DFT results

r²SCAN gives MnSnSb [Fmmm] a unscreened plasma energy of free electrons of 4.17 eV, a least unscreened plasma energy over polarisations of 3.75 eV, a lowest plasmon of 15.48 eV, a plasmonic quality −ε1/ε2 at 633 nm of 0.37, a sunlight absorbed by an opaque piece of 32 % and a daylight through a 10 nm film of 15 %.

r²SCAN+U gives VO2 [C2/c, #15] a mean Bader charge (V) of 2.21 e and a mean Bader charge (O) of -1.11 e.

r²SCAN predicts that SrIrCuGa [R3m, #160] has a resistivity times mean free path along worst axis of 39.9 ×10⁻¹⁶ Ω m².

r²SCAN+rVV10 gives Sn2Se3 [P-3m1, #164] a bulk modulus of 38 GPa.

r²SCAN predicts that Au2Sn [I4/mmm, #139] has a resistivity times mean free path along worst axis of 14.4 ×10⁻¹⁶ Ω m².

r²SCAN+rVV10 predicts that NiVSe4 [P2/m, #10] has a volume of 20.3 Å³ per atom.

r²SCAN+rVV10 predicts that Fr3P2Cl9 [P-3m1] has an electron density of states mass of 2.2 m_e, an effective density of conduction states at 300 K of 8.1e+19 per cm³, a distance to the next conduction band of 0.08 eV, a hole mass of 1.0 m_e, a hole density of states mass of 1.1 m_e and an effective density of valence states at 300 K of 2.7e+19 per cm³.

r²SCAN gives NbV6W5 [Immm, #71] a states at the Fermi level per eV per atom of its element (Nb 4d) of 0.99, a states at the Fermi level per eV per atom of its element (V 3d) of 1.02 and a states at the Fermi level per eV per atom of its element (W 5d) of 0.64.